First-principles data

PBEsol predicts that substitutional Al on Co sites at the CoSi(001)/TiN(111) interface (B20 CoSi, N-terminated TiN) (one solute atom per 1.15 nm², matched at 6:15 surface cells, rotated by 0°, TiN strained by 1.5% and -2.4%) (remark: not checked against measurements; an idealized interface, with no sites tried inside the TiN; the interface was relaxed in a higher electronic state; the solute relaxes over 1 Å off that site) has a segregation energy at the most stable site, relative to a substitutional site in bulk CoSi (negative = favorable segregation) of -2.14 eV.